DFT results

Formula  Space group  Theory  K0 [GPa]
orthorhombic FeMnPdPt  Cmmm  MACE-MPA-0 (machine-learned potential)  157